compound & symmetry & system & theory & result \\
\hline
V2WMo & Fm-3m & - & hybrid DFT (HSE06) & wavenumber of the lowest-lying optical phonon at the Brillouin zone centre (negative if imaginary) 197.5 1/cm \\
Mg$_4$Se$_3$Te & No. 8 & - & DFT (PBEsol) & wavenumber of the lowest-lying optical phonon at the Brillouin zone centre (negative if imaginary) 44.52 1/cm; average high-frequency dielectric constant 5.030; direction-averaged n(0) 2.243 \\
hafnium ditelluride & No. 186 & under 6 GPa pressure & rVV10 & wavenumber of the lowest-lying optical phonon at the Brillouin zone centre (negative if imaginary) 29.22 1/cm \\
Mg2Zn3S4Se & R3m & - & PET-OMAD-S (machine-learned potential) & wavenumber of the lowest-lying optical phonon at the Brillouin zone centre (negative if imaginary) 39.08 1/cm; isotropic average of the lattice thermal conductivity tensor at 300 K 10.55 W/m-K; κ$_L$ perpendicular to c at 300 K 13.24 W/m-K; lattice contribution to the c-axis thermal conductivity at 300 K 5.162 W/m-K; isotopically pure lattice thermal conductivity κ$_{pure}$ at 300 K, averaged over x, y and z 11.03 W/m-K \\